We ran GGA-PBE on MnFe2CoNi8 (space group C2/m) (-1% uniaxial strain along [100]) and found that its cell volume per atom is 11.1 Å3/atom. We ran GGA-PBE on Ge3Sn3N8 (space group Pm, no. 6) and found that its cell volume per atom is 15.1 Å3/atom.